Y7Ga3N2 (space group P2/m), Sn substituting for Ga (16-fold site), 1 in 6 / hybrid DFT (HSE06) / substitution energy -0.62 eV